At the HSE06-D3(BJ)//r2SCAN+rVV10 level, the reaction O-Mn(EtCp)* + HCOOH → O-Mn(O2CH)* + EtCpH (co-reactant's ligand exchange; following O-H* + Mn(EtCp)2 → O-Mn(EtCp)* + EtCpH; the grafted Mn is bonded to one O and one OH of the surface) on α-cristobalite SiO2(101) with 4.9 single silanols per nm² (1.63 nm² cell) (remark: not checked against measurements) shows an adsorption energy before reaction (negative if bound) of -0.96 eV, a reaction energy after desorption of the gaseous product, relative to the separated reactants of -0.36 eV, a product-complex energy relative to the separated reactants (products adsorbed, not yet desorbed) of -1.24 eV and an energy required to desorb the gaseous product of 0.88 eV.